PtRu3Ni2Si3 (Amm2) by PBEsol => heat of formation -0.6 eV/atom
Hf₂N₃Si₂Zr₃ (Immm) by PET-MAD-S 1.6 (machine-learned potential) => heat of formation -1.1 eV/atom